Formula & Theory & d_min(adatom–Ta) at the saddle point of the lowest-energy hopping path [Å] & Height h at the TS of the most favorable hop, above the top atom of the clean surface [Å] & Atoms-in-molecules (AIM) charge at the saddle point of the minimum-barrier hop [e] & abs(ms) of the adatom from Hirshfeld partitioning, saddle point of the lowest-barrier hop [μB] \\
\hline
a single Sn adatom on bare θ-TaN(0001), ending in Ta & rev-vdW-DF2 & 2.88 & 2.42 & -0.07 & 0.00 \\